Calculated properties

At the HSE06 level, Pt3ZnPbSb [P2_1/m] shows an electronic density of states near the Fermi level (within about 0.4 eV) of 0.301 states/eV per atom.